DFT results

Crystal	Space group	System	Functional	Remark	Work function [eV]	experiment
Hf5NbC6	C2/m	(010) surface, 14.7 Å film	PW91	-	2.97	-
NbW2Mo	Cmm2	(010) surface, 6.7 Å film	r2SCAN meta-GGA	-	4.74	-
ordered In0.25Ga0.75Se	-	mercury substituting for indium (Hg_{In}) in a sheet, 1 in 4	PBEsol+D3	doubtful: a missing or small moment may come from starting with too little spin, or none	5.26	-
RuTiSi	Pnma	(001) surface plane, 3.6 Å film	DFT (PBE)	-	3.91	-
NbZrHfN3	I4mm	(110) surface plane, 6.7 Å film	DFT (PBEsol)	-	2.57	-
PtHfSe3Te	-	phosphorus substituting for tellurium (P_{Te}) (next to 1 Hf and 2 Pt) in a sheet, 25% P	r2SCAN meta-GGA	doubtful	5.29	-
In (indium)	-	slab cut parallel to the (111) plane, about 9 Å thick	revPBE	-	3.78	-
Y2Pd2Pb	P4/mbm	(100) surface, 11.6 Å film	r²SCAN+rVV10	-	3.13	-
ZnO (zinc(II) oxide)	-	slab cut parallel to the (10-10) plane, about 8 Å thick, with Te for the outermost O	PBE+D4	-	3.27	-
Fe (iron)	Fm-3m	(001) surface plane, 3.4 Å film	r²SCAN+rVV10	doubtful	4.91	Fe (bcc, Im-3m): work function = 4.68 eV (single crystal, (001) face)
zincblende indium bismuthide	-	(110) surface plane, 19.3 Å film	DFT (PBE)	-	4.14	-
NiCoB2	Amm2	(110) surface plane, 5.2 Å film	DFT (PBE)	-	5.31	-